DFT results

| Compound | Symmetry | System | Functional | Remark | Result |
|---|---|---|---|---|---|
| HfZrO4 | Pc | W on Hf's site next to interstitial H, net spin 2 μB at charge -1 and 1 μB at charge -2, in a metastable form at charge -2 | HISS | - | offset ΔQ of the potential energy curve minima for charge states -1 and -2 4.94 amu^½ Å; maximum displacement of any atom between the q = -1 and q = -2 geometries 0.25 Å |
| cluster of 3 Nb atoms on pristine, unpassivated wurtzite ZnO(10-10) | - | - | r2SCAN+rVV10 | this method missed its lab check; reactions weren't searched for, so a lower one may exist | energy of the surface-bond-breaking configuration relative to the lowest-energy intact configuration -2.55 eV |
| magnesia (MgO) | Fm-3m | B(Mg)–Sc(Mg), charge state 0, C1 symmetry | HSE06 at r2SCAN's lattice | - | mean separation of the defect's boron atom from 2 neighbouring oxygen atoms 1.472 Å |
| InGaZnO4 | P2/m | Al on Zn's site next to Li on Zn's site, Ga and Zn ordered in rows, charge +1, spin 1/2, about C1 symmetry, nucleus: Ga with 4 O at 1.84 to 1.89 Å, 2.63 Å from the atom with the most spin | PBEsol on HSE06 geometries | the isotropic part lacks core polarization | ⁶⁹Ga isotropic hyperfine coupling -26.0 MHz; ⁶⁹Ga anisotropic hyperfine parameter b (A∥ = a + 2b) -0.32 MHz |
| dissociation of adsorbed RuCl2(CO) into adsorbed RuCl(CO) and Cl on the Al/Ru-terminated RuAl(110) surface | - | - | r2SCAN+rVV10//rev-vdW-DF2 | this method puts whole depositions too far uphill; the slab's lower magnetic state isn't used | surface reaction energy ΔE, each adsorbate in its own cell -0.16 eV |
| alpha-aluminium oxide | R-3c | Ca(Al)–Zr(Al), charge +2, spin 1, about C1 symmetry, nucleus: Zr with 6 O at 2.00 to 2.10 Å, part of the defect, 5.35 Å from the atom with the most spin | PBEsol on HSE06 geometries | the isotropic part is numerically unsure by about 3 MHz; the isotropic part lacks core polarization | isotropic hyperfine parameter a for zirconium-91 0.28 MHz |
| AlAs (F-43m) with Si replacing 3.12% of the As atoms (6.8×10²⁰ cm⁻³) | - | neutral dopants on a regular lattice, r2SCAN cell of the dopant-free crystal, SOC off | TASK on r2SCAN geometries | not checked against measurements | E_VBM − EF 0.114 eV; conduction band edge energy measured from the Fermi level 2.414 eV |
| clean (100) surface of TiN | - | C atom (in C4H12NSi; bonded to N and 3 C) of the adsorbed product of the step SiH2(NHtBu)2 → SiH2(NHtBu)* + NHtBu*, 0.86 nm⁻² coverage | r2SCAN+rVV10 | the program warned about the relaxation's electronic state; the product may have lower forms | length of the C–N bond 1.49 Å; shortest C-C bond distance 1.52 Å; longest C–C bond length 1.53 Å; perpendicular height above the outermost heavy atom of the adsorbate-free substrate 3.4 Å |
| single Si vacancy in the near-interface region of HfO2 on (001)-oriented Si | - | 4.6 Å into the Si from interface 2, the lower (001) face of Si against HfO2, at a site bonded to 4 Si, Fermi level at the VBM of Si, against Si | HISS | one site in one model; the defect moves or rebonds away from this site; not converged with the cell's size; not checked against measurements | E_f (q = -2) 6.39 eV |
| an O vacancy in amorphous Sn-Zn oxide (Sn:Zn = 1:2) | - | 24 sampled sites that can trap electrons, Fermi level at the conduction band minimum | HISS | a learned potential made the glass; not checked against measurements | proportion of sites with equilibrium charge state 0 62 %; proportion of sites with equilibrium charge state +2 38 % |
| rhombohedral antimony tritelluride | - | Cd(Sb) | r2SCAN+rVV10 with HSE06 band edges + a hydrogenic model with r2SCAN's band mass | an unsure finite-size correction; spin-orbit coupling matters here, and is left out; this method missed its lab check | charge-state transition level (0/−1) referenced to the VBM 0.00 eV; charge-state transition level (0/−1) under the CBM 0.43 eV |
| rhombohedral bismuth(III) telluride | - | Hf(Bi) | DD-RSH-CAM + a hydrogenic model with r2SCAN's band mass | spin-orbit coupling matters here, and is left out; less sure for a partly filled d or f shell; this method missed its lab check | charge-state transition level (+1/0) referenced to the VBM 0.70 eV; charge-state transition level (+1/0) under the CBM 0.00 eV |